First-principles data

Within PBEsol (partly with r2SCAN force constants) + T-matrix and Boltzmann transport, Cu on C's site in 3C-SiC (space group F-43m) (charge +2, 1 unpaired electron, no free-carrier scattering, 1e20 defects/cm³) (remark: the same calculation in r2SCAN missed its lab check on dopants that give free carriers; leaves out scattering by the defect's spin or reorientation; may not be converged in the phonon mesh; rough, as its electronic state depends on the k-points; sensitive to a small gap between the defect's levels) is found to have a lattice thermal conductivity at 300 K (with only the defect's mass change) of 238 W/(m K).
Within PBEsol (partly with r2SCAN force constants) + T-matrix and Boltzmann transport, Ge on Zn's site in ZnTe (space group F-43m) (neutral) (remark: the same calculation in r2SCAN missed its lab check; from a small supercell, whose images affect the defect strongly) is found to have a lattice thermal conductivity at 300 K (1e17 defects/cm³) of 21.0 W/(m K), a lattice thermal conductivity at 300 K (1e18 defects/cm³) of 18.1 W/(m K), a lattice thermal conductivity at 300 K (1e19 defects/cm³) of 12.5 W/(m K), a lattice thermal conductivity at 300 K (1e20 defects/cm³) of 7.16 W/(m K) and a lattice thermal conductivity at 300 K (1e21 defects/cm³) of 3.13 W/(m K).
Within HSE06 (partly with r2SCAN force constants) + T-matrix and Boltzmann transport, the point defect Cu_Hf in baddeleyite-type hafnia (charge -2, 1 unpaired electron, Cu relaxed off the site, no free-carrier scattering, averaged over directions) (remark: the same calculation in r2SCAN missed its lab check on dopants that give free carriers; the defect's scattering is probably a little low; leaves out scattering by the defect's spin or reorientation; the host's anharmonic force constants fit less well than usual) is found to have a lattice thermal conductivity at 300 K (1e17 defects/cm³) of 13.1 W/(m K), a lattice thermal conductivity at 300 K (1e18 defects/cm³) of 13.0 W/(m K), a lattice thermal conductivity at 300 K (1e19 defects/cm³) of 12.7 W/(m K), a lattice thermal conductivity at 300 K (1e20 defects/cm³) of 10.4 W/(m K) and a lattice thermal conductivity at 300 K (1e21 defects/cm³) of 5.47 W/(m K).
B on In's site in bixbyite In2O3 (space group Ia-3) (C2-symmetric In site, charge +3, 1 unpaired electron, B relaxed off the site, no free-carrier scattering) was studied in PBEsol (partly with r2SCAN force constants) + T-matrix and Boltzmann transport (remark: the same calculation in r2SCAN missed its lab check on dopants that give free carriers; the defect's scattering is probably a little low; leaves out scattering by the defect's spin or reorientation; rough, as it's largely extrapolated to long waves; rough, as an atom is too loosely held to be harmonic), where its lattice thermal conductivity at 300 K (1e21 defects/cm³) equals 4.30 W/(m K).
Within PBEsol (partly with r2SCAN force constants) + T-matrix and Boltzmann transport, the point defect Sr_Zn in indium gallium zinc oxide (space group R3m) (ordered model, neutral, 1e20 defects/cm³, averaged over directions) (remark: the same calculation in r2SCAN missed its lab check; the real, disordered material conducts heat much less well) is found to have a lattice thermal conductivity at 300 K (with only the defect's mass change) of 22.2 W/(m K) and a lattice thermal conductivity at 300 K (with only the defect's force-constant change) of 16.0 W/(m K).
Within PBEsol (partly with r2SCAN force constants) + T-matrix and Boltzmann transport, N on O's site in α-Ga2O3 (space group R-3c) (charge +5, N relaxed off the site, like an interstitial beside a vacancy, no free-carrier scattering, 1e20 defects/cm³) (remark: the same calculation in r2SCAN missed its lab check on dopants that give free carriers; the defect's scattering is probably a little low) is found to have a lattice thermal conductivity at 300 K (perpendicular to c) of 9.49 W/(m K) and a lattice thermal conductivity at 300 K (along c) of 10.2 W/(m K).
The point defect Cl_i in α-gallium(III) nitride (charge +1, no free-carrier scattering, 1e20 defects/cm³, averaged over directions) was studied in r2SCAN + T-matrix and Boltzmann transport (remark: this method missed its lab check on dopants that give free carriers; the defect's scattering is probably a little low), where its lattice thermal conductivity at 300 K (with only the defect's force-constant change, as if it had no mass) equals 71.6 W/(m K).
The point defect Co_i in wurtzite aluminum nitride (space group P6_3mc) (charge -1, no free-carrier scattering, averaged over directions) was studied in PBEsol (partly with r2SCAN force constants) + T-matrix and Boltzmann transport (remark: the same calculation in r2SCAN missed its lab check on dopants that give free carriers; the defect's scattering is probably a little low; from a small supercell, whose images affect the defect strongly), where its lattice thermal conductivity at 300 K (1e17 defects/cm³) equals 312 W/(m K), its lattice thermal conductivity at 300 K (1e18 defects/cm³) equals 303 W/(m K), its lattice thermal conductivity at 300 K (1e19 defects/cm³) equals 249 W/(m K), its lattice thermal conductivity at 300 K (1e20 defects/cm³) equals 124 W/(m K) and its lattice thermal conductivity at 300 K (1e21 defects/cm³) equals 40.9 W/(m K).